Computed values

| compound | system | theory | remark | s contribution to the local spin moment in the PAW sphere [electrons] | atomic p spin population (PAW sphere) [electrons] | d-projected spin population within the atomic PAW sphere [electrons] |
|---|---|---|---|---|---|---|
| amorphous InGaZnO₄ | In atom (neighbours O at 2.11, 2.11, 2.13, 2.14 and 2.14 Å; nearest metal Ga at 2.98 Å; 2.37 Å from the defect) at an O vacancy (charge +1; the missing O was bonded to 3 In and 1 Zn; nearest metals In at 2.1 Å, In at 2.3 Å, In at 2.4 Å, Zn at 2.4 Å and Zn at 3.0 Å) | LAK on r2SCAN geometries | a learned potential made the glass; it may ionize in a larger cell; this form is never the stable one in HSE06 | 0.008 | 0.005 | 0.005 |